First-principles data

compound & method & remark & E$_{act}$ vs. separately adsorbed reactants [eV] \\
\hline
reaction MoCp(CO)2(NO)* + O* → MoCp(CO)(NO)* + CO2* on Mo(110) & rev-vdW-DF2 & this method missed its lab check; only an estimate, as no saddle converged & 2.23 \\
the reaction RuF5* + Si* → RuF4* + SiF* on Ru(0001) & r2SCAN+rVV10//rev-vdW-DF2 & the same calculation in rev-vdW-DF2 missed its lab check & 0.66 \\